Simulation summary

When the point defect Te_I (site 2 of 3) in SnI2 (space group C2/m) (site fraction 1/18) is calculated with optPBE-vdW (remark: doubtful: the moment doesn't fit the electron count, so bands are partly filled on this k-mesh), the total spin magnetic moment of the cell is 0.748 Bohr magnetons and the max. atomic spin moment ms is 0.195 Bohr magnetons.